a-InGaZnO₄ obtained at a quenching rate of 270 K ps⁻¹, Ga atom (bonded to 4 O at 1.84 to 1.88 Å), pristine structure from quench run 4 / r²SCAN (remark: such values missed their lab check; a learned potential made the glass; the sign means little, as η is near 1) / ⁷¹Ga quadrupolar coupling constant C_Q 7.9 MHz / ηQ 0.97
In-Ga-Zn oxide (amorphous, 2:1:2 metal atomic ratio), Ga atom (bonded to 5 O at 1.83 to 2.20 Å), pristine structure from quench run 2 / r²SCAN (remark: such values missed their lab check; a learned potential made the glass) / ⁷¹Ga quadrupolar coupling constant C_Q -31.1 MHz / ηQ 0.58
amorphous gallium zinc oxide with an atomic Ga:Zn ratio of 1:2, Ga atom (bonded to 4 O; 3.08 Å from the defect) at an O vacancy (charge 0; the missing O was bonded to 1 Ga and 2 Zn; nearest metals Ga at 1.5 Å, Zn at 1.6 Å, Zn at 2.0 Å, Ga at 3.1 Å and Zn at 3.6 Å) / LAK on r²SCAN geometries (remark: such values missed their lab check; a learned potential made the glass) / ⁷¹Ga quadrupolar coupling constant C_Q 10.8 MHz
In-Ga-Zn oxide (amorphous, 2:1:1 metal atomic ratio), Ga atom (bonded to 4 O; 3.88 Å from the defect) at an O vacancy (charge +2; the missing O was bonded to 2 In and 1 Ga; nearest metals In at 2.2 Å, Ga at 2.9 Å, Zn at 3.2 Å, In at 3.4 Å and Ga at 3.8 Å) / LAK on r²SCAN geometries (remark: such values missed their lab check; a learned potential made the glass) / ⁷¹Ga quadrupolar coupling constant C_Q 25.3 MHz
In-Ga-Zn oxide (amorphous, 1:3:2 metal atomic ratio), Ga atom (with a share of the trapped electrons; neighbours O at 1.85, 1.89 and 1.99 Å; nearest metal Ga at 2.53 Å; 1.61 Å from the defect) at an O vacancy (charge 0; the missing O was bonded to 3 Ga; nearest metals Ga at 1.4 Å, Ga at 1.6 Å, Ga at 3.3 Å, Zn at 3.3 Å and Zn at 3.3 Å) / r²SCAN (remark: such values missed their lab check; a learned potential made the glass) / ⁷¹Ga quadrupolar coupling constant C_Q 28.9 MHz / ηQ 0.12
amorphous In-Ga oxide (In:Ga = 1:2), Ga atom (bonded to 5 O; to 4 O without the defect; 2.71 Å from the defect) at interstitial H (charge +1; as a hydroxyl; nearest metals Ga at 2.3 Å, In at 2.5 Å, In at 2.5 Å, Ga at 2.7 Å and Ga at 2.9 Å) / LAK on r²SCAN geometries (remark: such values missed their lab check; a learned potential made the glass) / ⁷¹Ga quadrupolar coupling constant C_Q -18.4 MHz
Ga₂O₃ in the amorphous state, Ga atom (bonded to 5 O; 2.94 Å from the defect) at an O vacancy holding one H (charge -1; as H on metal; the missing O was bonded to 3 Ga; nearest metals Ga at 1.8 Å, Ga at 1.9 Å, Ga at 2.4 Å, Ga at 3.3 Å and Ga at 3.6 Å) / LAK on r²SCAN geometries (remark: such values missed their lab check; a learned potential made the glass; metals trap two of the electrons, and in HSE06 such forms are almost never as stable as charge +1) / ⁷¹Ga quadrupolar coupling constant C_Q 13.1 MHz
amorphous gallium zinc oxide with an atomic Ga:Zn ratio of 1:1, Ga atom (bonded to 4 O at 1.84 to 1.89 Å) (the higher in coupling of 2 such), pristine structure from quench run 2 / LAK on r²SCAN geometries (remark: such values missed their lab check; a learned potential made the glass) / ⁷¹Ga quadrupolar coupling constant C_Q 12.6 MHz
amorphous In-Ga-Zn oxide (In:Ga:Zn = 1:3:6), Ga atom (with a share of the trapped electrons; neighbours O at 1.86, 1.91 and 1.95 Å; nearest metal In at 2.60 Å; 2.54 Å from the defect) at an O vacancy holding one H (charge -1; as H on metal; the missing O was bonded to 2 In, 1 Ga and 1 Zn; nearest metals In at 2.0 Å, Zn at 2.0 Å, Ga at 2.5 Å, In at 2.6 Å and Zn at 3.1 Å) / r²SCAN (remark: such values missed their lab check; a learned potential made the glass; the structure isn't a minimum in HSE06; metals trap two of the electrons, and in HSE06 such forms are almost never as stable as charge +1; includes a lasting rearrangement of the glass; the sign means little, as η is near 1) / ⁷¹Ga quadrupolar coupling constant C_Q -20.7 MHz / ηQ 0.96
amorphous indium gallium oxide with an atomic In:Ga ratio of 1:5, Ga atom (bonded to 4 O; 2.94 Å from the defect) at interstitial H (charge +1; as a hydroxyl; nearest metals Ga at 2.4 Å, Ga at 2.5 Å, In at 2.5 Å, Ga at 2.8 Å and Ga at 2.9 Å) / HSE06 on r²SCAN geometries (remark: such values missed their lab check; a learned potential made the glass) / ⁷¹Ga quadrupolar coupling constant C_Q 20.6 MHz
amorphous In-Ga-Zn oxide (In:Ga:Zn = 1:4:1), Ga atom (bonded to 4 O; 3.31 Å from the defect) at interstitial H (charge -1; as H on metal; nearest metals Ga at 1.5 Å, Zn at 1.7 Å, Ga at 2.9 Å, Ga at 3.3 Å and Ga at 3.4 Å) / HSE06 on r²SCAN geometries (remark: such values missed their lab check; a learned potential made the glass; usually not the lowest form at this charge) / ⁷¹Ga quadrupolar coupling constant C_Q -24.5 MHz
amorphous gallium zinc oxide with an atomic Ga:Zn ratio of 1:5, Ga atom (bonded to 4 O; 3.05 Å from the defect) at interstitial H (charge -1; as a hydroxyl; nearest metals Zn at 2.2 Å, Ga at 2.3 Å, Zn at 2.5 Å, Zn at 2.6 Å and Zn at 2.7 Å) / HSE06 on r²SCAN geometries (remark: such values missed their lab check; a learned potential made the glass; metals trap two of the electrons, and in HSE06 such forms are almost never as stable as charge +1; includes a lasting rearrangement of the glass) / ⁷¹Ga quadrupolar coupling constant C_Q 14.6 MHz
In-Ga-Zn oxide (amorphous, 1:1:2 metal atomic ratio), Ga atom (bonded to 4 O; 2.72 Å from the defect) at interstitial H (charge +1; as a hydroxyl; nearest metals Ga at 2.3 Å, Zn at 2.4 Å, Ga at 2.7 Å, Zn at 2.9 Å and Ga at 3.6 Å) / HSE06 on r²SCAN geometries (remark: such values missed their lab check; a learned potential made the glass) / ⁷¹Ga quadrupolar coupling constant C_Q -17.2 MHz
In-Ga-Zn oxide (amorphous, 3:1:2 metal atomic ratio), Ga atom (bonded to 4 O; 3.20 Å from the defect) at interstitial H (charge -1; as H on metal; nearest metals Zn at 1.7 Å, Ga at 1.8 Å, In at 2.6 Å, Ga at 3.2 Å and Zn at 3.2 Å) / r²SCAN (remark: such values missed their lab check; a learned potential made the glass; usually not the lowest form at this charge; the sign means little, as η is near 1) / ⁷¹Ga quadrupolar coupling constant C_Q 7.6 MHz / ηQ 0.96
amorphous indium gallium oxide with an atomic In:Ga ratio of 3:1, Ga atom (bonded to 5 O at 1.92 to 2.04 Å), pristine structure from quench run 1 / HSE06 on r²SCAN geometries (remark: such values missed their lab check; a learned potential made the glass) / ⁷¹Ga quadrupolar coupling constant C_Q 16.3 MHz
amorphous indium gallium oxide with an atomic In:Ga ratio of 1:1, Ga atom (bonded to 4 O; 2.75 Å from the defect) at an O vacancy holding one H (charge -1; as H on metal; the missing O was bonded to 3 In and 1 Ga; nearest metals In at 2.0 Å, Ga at 2.1 Å, In at 2.2 Å, In at 2.4 Å and Ga at 3.2 Å) / LAK on r²SCAN geometries (remark: such values missed their lab check; a learned potential made the glass; it may ionize in a larger cell; metals trap two of the electrons, and in HSE06 such forms are almost never as stable as charge +1) / ⁷¹Ga quadrupolar coupling constant C_Q 8.1 MHz